{"compound": "TiAgAl2", "space_group": "R3m", "system": "on the lattice of TiCuAl2", "method": "PBE", "remark": "doubtful", "Drude plasma energy (along c) [eV]": 2.420}
{"compound": "L10 PtCo", "space_group": "P4/mmm", "system": "under an applied pressure of 6 GPa", "method": "PBEsol", "Drude plasma energy (along c) [eV]": 6.736, "resistivity times mean free path, ρλ (mean over directions) [10⁻¹⁶ Ω m²]": 5.583, "resistivity times mean free path, ρλ (in the basal plane) [10⁻¹⁶ Ω m²]": 5.208, "resistivity times mean free path, ρλ (along c) [10⁻¹⁶ Ω m²]": 6.524}
{"compound": "Co2Rh", "space_group": "P-3m1", "method": "PBEsol", "Drude plasma energy (along c) [eV]": 5.945, "resistivity times mean free path, ρλ (mean over directions) [10⁻¹⁶ Ω m²]": 5.130, "resistivity times mean free path, ρλ (in the basal plane) [10⁻¹⁶ Ω m²]": 4.758, "resistivity times mean free path, ρλ (along c) [10⁻¹⁶ Ω m²]": 6.081}
{"compound": "LiPt2Fe", "space_group": "P4/mmm", "system": "at the lattice parameters of FePt2Ni", "method": "PBEsol", "Drude plasma energy (along c) [eV]": 5.926, "resistivity times mean free path, ρλ (mean over directions) [10⁻¹⁶ Ω m²]": 8.810, "resistivity times mean free path, ρλ (in the basal plane) [10⁻¹⁶ Ω m²]": 9.238, "resistivity times mean free path, ρλ (along c) [10⁻¹⁶ Ω m²]": 8.063}
{"compound": "AlCuNiCo", "space_group": "I-4m2", "method": "PBEsol", "Drude plasma energy (along c) [eV]": 5.021, "resistivity times mean free path, ρλ (mean over directions) [10⁻¹⁶ Ω m²]": 10.07, "resistivity times mean free path, ρλ (in the basal plane) [10⁻¹⁶ Ω m²]": 11.23, "resistivity times mean free path, ρλ (along c) [10⁻¹⁶ Ω m²]": 8.347}
{"compound": "CrC2", "space_group": "P6/mmm", "system": "at the lattice parameters of CrB2", "method": "PBEsol", "Drude plasma energy (along c) [eV]": 7.147, "resistivity times mean free path, ρλ (mean over directions) [10⁻¹⁶ Ω m²]": 4.850, "resistivity times mean free path, ρλ (in the basal plane) [10⁻¹⁶ Ω m²]": 4.814, "resistivity times mean free path, ρλ (along c) [10⁻¹⁶ Ω m²]": 4.925}
{"compound": "PtNi", "space_group": "P-3m1", "method": "PBEsol", "Drude plasma energy (along c) [eV]": 5.756, "resistivity times mean free path, ρλ (mean over directions) [10⁻¹⁶ Ω m²]": 5.322, "resistivity times mean free path, ρλ (in the basal plane) [10⁻¹⁶ Ω m²]": 5.184, "resistivity times mean free path, ρλ (along c) [10⁻¹⁶ Ω m²]": 5.622}
{"compound": "CuCo", "space_group": "P-6m2", "method": "PBE", "Drude plasma energy (along c) [eV]": 5.761, "resistivity times mean free path, ρλ (mean over directions) [10⁻¹⁶ Ω m²]": 6.620, "resistivity times mean free path, ρλ (in the basal plane) [10⁻¹⁶ Ω m²]": 5.762, "resistivity times mean free path, ρλ (along c) [10⁻¹⁶ Ω m²]": 9.430}